MoSSe (space group P3m1), sheet, 1 layer
functional: r2SCAN+rVV10
remark: doubtful
electron affinity: 3.84 eV

zinc-blende GaSb(110) surface, d_slab = 17.3 Å
functional: PBEsol+D3
electron affinity: 4.09 eV
experiment: electron affinity = 4.06 eV (single crystal, (110) face, photoelectric threshold minus gap)

monoclinic C₂Ca-II(010) surface, d_slab = 6.1 Å
functional: PBE0@PBE
electron affinity: 2.12 eV

orthorhombic O₂Si(110) surface (space group C222₁, no. 20), d_slab = 13.0 Å
functional: DFT (PBEsol)
electron affinity: 4.77 eV
experiment: O2Si (amorphous): electron affinity = 0.9 eV (300 K, approximate)

MnP₂S₆Sn, 2D sheet
functional: r2SCAN meta-GGA
electron affinity: 4.02 eV

orthorhombic Bi₂Se₃(100) surface (space group Pnma, no. 62), d_slab = 11.6 Å
functional: PBEsol+D3
electron affinity: 4.29 eV

B2 BrRb(110) surface, d_slab = 11.5 Å
functional: HSE06 hybrid DFT
electron affinity: 1.24 eV

trigonal Hf₃SSe₅ (space group P31m, no. 157), 2D sheet, 1-layer slab
functional: DFT-LDA
electron affinity: 5.25 eV

Hf2TiSnS8 (space group Pm), sheet, 1 layer
functional: HSE03
electron affinity: 5.53 eV

zinc-blende BN(110) surface, d_slab = 7.7 Å
functional: DFT (PBEsol)
electron affinity: 4.25 eV
experiment: BN (cubic, F-43m): electron affinity = -0.3 eV

rhombohedral BrKO₃(112̄0) surface (space group R3m, no. 160), d_slab = 6.0 Å
functional: DFT (PBE)
electron affinity: 2.11 eV

monoclinic ReS₄Ta (space group Pm, no. 6), 2D sheet, 1-layer slab
functional: optB86b-vdW
electron affinity: 4.52 eV